Computed values

Q: What does PBEsol give for SrHgSn in P63mc?
A: The lowest optical phonon at the zone centre (negative if imaginary) is 52.38 cm⁻¹.

Q: What does PET-MAD-S 1.6+D3(BJ) (machine-learned potential) give for trigonal Ca₃Cd₂Cu₂As₄ in P3̄m1?
A: The lowest optical phonon at the zone centre (negative if imaginary) is 50.58 cm⁻¹.

Q: What does PBEsol give for triclinic Rb₄H₄TeS₃ in P1 (using the K₄H₄TeS₃ cell parameters)?
A: The lowest optical phonon at the zone centre (negative if imaginary) is 34.79 cm⁻¹.

Q: What does r²SCAN give for trigonal TiMo₂Si₂C₅ in P3m1?
A: The lowest optical phonon at the zone centre (negative if imaginary) is 67.16 cm⁻¹.

Task: estimate the PBEsol result for hexagonal Zr₃C₂Si in P6₃/mmc.
Answer: lowest optical phonon at the zone centre (negative if imaginary) 66.82 cm⁻¹, resistivity from phonons at 300 K (in the basal plane) 20.80 μΩ cm, resistivity from phonons at 300 K (along c) 24.78 μΩ cm, electron-phonon coupling constant λ 0.397 and electrons' mean free path at 300 K 8.290 nm

Task: estimate the r²SCAN result for PtHgF6 in R-3.
Answer: lowest optical phonon at the zone centre (negative if imaginary) 99.24 cm⁻¹, mean electronic relative permittivity 3.323, long-wavelength refractive index (mean over directions) 1.823 and birefringence (extraordinary less ordinary index) 0.072

Q: What does r²SCAN give for GaAl2BAs4 in Amm2?
A: The lowest optical phonon at the zone centre (negative if imaginary) is 65.27 cm⁻¹, the mean lattice thermal conductivity at 300 K is 29.75 W/(m K) and the mean lattice thermal conductivity at 300 K with a single isotope of each element is 30.23 W/(m K).

Task: estimate the r²SCAN result for tetragonal Al₃PAs₂ in I4̄m2 (under 2 GPa).
Answer: lowest optical phonon at the zone centre (negative if imaginary) 97.98 cm⁻¹, mean lattice thermal conductivity at 300 K 60.80 W/(m K), lattice thermal conductivity across the c axis at 300 K 66.40 W/(m K) and mean lattice thermal conductivity at 300 K with a single isotope of each element 60.80 W/(m K)